When TlInCl₆ [#5] (under biaxial strain of -2.4% in the (001) plane) is calculated with r2SCAN+D3(BJ), the V/N is 26.2 Å³ per atom.